First-principles data

At the HSE06 ΔSCF on r2SCAN geometries level, the metal atom (of those within 4 Å) whose 1s level changes most at interstitial H (charge +1) in low-density a-InGaZnO₄ model with ρ = 5.53 g·cm⁻³ (remark: not checked against measurements; a learned potential made the glass; some sites include a lasting rearrangement of the glass) shows a site-to-site variation (1σ) in the Ga 2p core-level shift across the 10 sites where the atom in question is Ga of 0.30 eV and a site-to-site variation (1σ) in the In 3d core-level shift across the 11 sites where the atom in question is In of 0.35 eV.

At the HSE06 ΔSCF on r2SCAN geometries level, the metal atom (of those within 4 Å) whose 1s level changes most at an O vacancy (charge +2) in a-Ga-Zn-O (cation ratio Ga:Zn = 5:1) (remark: not checked against measurements; a learned potential made the glass; some sites include a lasting rearrangement of the glass) shows a site-to-site variation (1σ) in the Ga 2p core-level shift across the 7 sites where the atom in question is Ga of 0.51 eV.